Computed values

CuHg3Co4S8 in R-3m / PBEsol (remark: doubtful: the cell and its end members may not have kept one structure) / mixing energy relative to HgCoS₂ and CuCoS₂ in the R-3m structure 20.84 meV atom⁻¹